Computed values

With PBE+D3(BJ), we obtain for rhombohedral Sb2Te3 (R-3m) (under +3% of biaxial strain in the (0001) plane) a calculated gap between filled and empty levels of 0.085 eV.
Calculations on substitutional boron on the silicon site in Ge5Si (P3m1) (substituted fraction x = 1/4) with PBEsol yield a calculated gap between filled and empty levels of 0.000 eV.
With PBEsol, we obtain for a neutral Al-on-As antisite (site 1 of 4) in GaAlAsSb (Pm) (32-atom cell) (remark: doubtful: the moment doesn't fit the electron count, so bands are partly filled on this k-mesh) a calculated gap between filled and empty levels of 0.000 eV.
Calculations on a neutral As vacancy in wurtzite AlAs (P63mc) (48-atom cell) with PBE0 yield a calculated gap between filled and empty levels of 1.325 eV, a net spin moment of the cell of 1 μB and a largest spin moment on one atom of 0.128 μB.
Calculations on I substituting for Se in trigonal Se (P3221) (1 in 27) with revPBE+D3(BJ) yield a calculated gap between filled and empty levels of 0.000 eV.
Calculations on substitutional bismuth on the tin site (4-fold site) in Sn2Si4C3Ge3 (P3m1) (substituted fraction x = 1/6) with r2SCAN yield a calculated gap between filled and empty levels of 0.000 eV.
With PBE+D3, we obtain for ordered GaP0.25As0.5Sb0.25 (P3m1) a calculated gap between filled and empty levels of 0.000 eV.
With PBE, we obtain for a neutral rhenium interstitial in ReSTe (I-4m2) (24-atom supercell) a calculated gap between filled and empty levels of 0.000 eV.
Calculations on substitutional cadmium on the gallium site in ordered In0.5Ga0.25Al0.25As (R3m) (substituted fraction x = 1/4) with PBEsol yield a calculated gap between filled and empty levels of 0.000 eV.
With vdW-DF, we obtain for a neutral tin-on-silicon antisite (site 4 of 7) in ordered Sn0.125Si0.875 (R3m) (32-atom supercell) a calculated gap between filled and empty levels of 0.051 eV.
Calculations on a neutral titanium vacancy in TiSnS3Se (P3m1) (24-atom supercell) with HSE06 (remark: doubtful: the step to a band edge, which was taken from another method's bands, may not hold here) yield a calculated gap between filled and empty levels of 0.000 eV.
Calculations on a neutral hydrogen interstitial defect in trisodium vanadate (Na3VO4) (I-42m) (32-atom simulation cell, +2.4% equibiaxial strain parallel to (001)) with HSE06 yield a calculated gap between filled and empty levels of 2.654 eV, a net spin moment of the cell of 1 μB and a largest spin moment on one atom of 0.641 μB.
Calculations on a neutral nitrogen vacancy (next to 1 Si) in zinc silicon nitride (ZnSiN2) (P3m1) (36-atom supercell) with PBE+D3(BJ) yield a calculated gap between filled and empty levels of 0.000 eV.
With r2SCAN, we obtain for ordered HgTe0.5Se0.5 (P-4m2) a calculated gap between filled and empty levels of 0.000 eV.
With PW91, we obtain for In5GaAs6 (Pm) a calculated gap between filled and empty levels of 0.000 eV.
Calculations on AlGe10Si (P1) (long dopant–dopant distance) with optB88-vdW yield a calculated gap between filled and empty levels of 0.000 eV.
Calculations on substitutional indium on the bismuth site in a sheet of BiSbTe3 (substituted fraction x = 1/4) with HSE06@PBE yield a calculated gap between filled and empty levels of 0.861 eV.
With optB88-vdW, we obtain for a neutral Te vacancy (next to 1 Pd, 2 Pt and 1 Te) in PtPdTe4 (P21/c) (24-atom cell) a calculated gap between filled and empty levels of 0.000 eV.
Calculations on InGa2As3 (Cm) with LDA yield a calculated gap between filled and empty levels of 0.078 eV.
With PBE0, we obtain for substitutional magnesium on the indium site (next to 1 In and 3 S) in ordered In0.5Ga0.5S0.25Te0.75 (P3m1) (x_Mg = 12.5%) a calculated gap between filled and empty levels of 0.000 eV.
With PBEsol, we obtain for a neutral Cu interstitial in GeSi7 (R3m) (32-atom cell) a calculated gap between filled and empty levels of 0.000 eV.
With PBEsol, we obtain for a neutral tellurium-on-sulfur antisite in ordered Cd0.75Hg0.25S0.25Te0.75 (P3m1) (32-atom supercell) a calculated gap between filled and empty levels of 0.000 eV.
With PBE, we obtain for substitutional carbon on the nitrogen site (site 1 of 6) in In5AlN6 (P3m1) (substituted fraction x = 1/18) a calculated gap between filled and empty levels of 0.000 eV.
With PBE+D3(BJ), we obtain for As substituting for S (site 2 of 2) in Zr3S2Se4 (R3) (1 in 8) a calculated gap between filled and empty levels of 0.000 eV.